First-principles data

(100)-oriented TaWO₄ surface in Pmn2₁, 8.3 Å slab by HSE12s+SOC => computed energy gap 0.00 eV
Zr4InC2S in P-6m2 by r2SCAN => computed energy gap 0.00 eV
ZrTeS₄ in P2/m, two-dimensional crystal, 4-layer-thick film by HISS+SOC => computed energy gap 1.68 eV
silver tetrathioarsenate in Pmn2₁ by M08-HX => computed energy gap 4.28 eV